According to DD-r2SCAN, Ir on Al's site in wurtzite AlN [P63mc] (net spin 3 μB at charge -1 and 2 μB at charge -2) (remark: such values missed their lab check) has an emission bandwidth at 0 K for hole capture by a center of charge -2 of 0.45 eV.
At the ωB97X-D3(BJ) level, the transition state of the gas-phase oxidative addition Ir(EtCp)(CO) + SiH2Cl2 → IrH(SiHCl2)(EtCp)(CO) (reaction in the triplet state) shows an interatomic distance R(Si-H) of the cleaving bond of 2.18 Å, a Mayer bond order of the breaking Si–H bond of 0.24, a distance between the Ir and Si atoms of the bond being made of 2.30 Å, a Mayer bond order of the forming Ir-Si bond of 0.89, a distance between the Ir and H atoms of the bond being made of 1.65 Å and a Mayer bond order of the forming Ir-H bond of 0.69.